Calculated properties

Task: estimate the PBE0-D3(BJ)//ωB97X-D3(BJ) result for the gas-phase ion-pair formation e⁻ + SnMe2I2 → SnMeI2⁻ + CH3⁺ + e⁻ (remark: not checked against measurements).
Answer: thermochemical threshold energy at 0 K 9.55 eV

Task: estimate the DD-PBE0 on r2SCAN+rVV10 geometries result for TiO2 crystallized in the anatase phase ((100) thin film, +2% in-plane biaxial strain, Imma symmetry) (remark: not checked against measurements).
Answer: theoretical band gap 3.5 eV

Q: What does optB88-vdW//rev-vdW-DF2 give for CO2/RhSi(011) (MnP-type, Si-terminated, axes b < a < c) (remark: the same calculation in rev-vdW-DF2 missed its lab check)?
A: The adsorption energy (negative if bound) is -0.77 eV and the formation energy (against H2O(g), CH4(g) and H2(g)) is 1.10 eV.

Q: What does r2SCAN+rVV10 give for N2 on Se's site in free-standing monolayer 2H-WSe2 (remark: the same atoms are lower as another defect; such values missed their lab check)?
A: The transition level above valence band (-1/-2) is 2.29 eV, the transition level below conduction band (-1/-2) is -0.58 eV and the transition level relative to the vacuum level (-1/-2) is -3.06 eV.

Q: What does ωB97X-D3(BJ) give for gaseous SeH(iPr) (name: hydrido(isopropyl)selenium)?
A: The zero-point energy is 2.791 eV.

Task: estimate the TASK on r2SCAN geometries result for F-43m 3C-SiC with Te impurities filling 3.7% of the Si sites (N_Te = 1.8×10²¹ cm⁻³) (neutral dopants in a periodic supercell, lattice constants fixed at the undoped r2SCAN values, -43m site symmetry, without SOC) (remark: not checked against measurements; another form is close in energy, and other methods may prefer it).
Answer: number of free electrons per dopant 2

Task: estimate the r2SCAN+rVV10 result for the reaction Hf(NEtMe)4 → C12H31HfN4* + H* (by C-H scission; Hf(NEtMe)4 = tetrakis(ethylmethylamido)hafnium) on bare Pt(111) surface (lateral cell area: 1.07 nm²) (remark: not checked against measurements; its electronic state is in doubt).
Answer: reaction energy (from the separated reactants to the adsorbed products, with the surface annealed) -4.30 eV

Q: What does r2SCAN give for yttrium-doped R3m InGaZnO4 with a dopant concentration of 3.1×10²¹ cm⁻³ (25% of the zinc sites) (periodically doped crystal with unmixed Ga and Zn layers, dopants neutral, r2SCAN cell kept as before doping) (remark: not checked against measurements)?
A: The mean linear lattice strain if the cell were freed is 1.484 %, the lattice strain along c if the cell were freed is 2.385 %, the lattice strain perpendicular to c if the cell were freed is 1.033 %, the linear lattice strain per dopant density is 4.84 Å³ and the theoretical change in the band gap from the dopants' lattice strain alone is -0.195 eV.